MoBiI (#187) by rev-vdW-DF2 => volume per atom 25.7 A^3/atom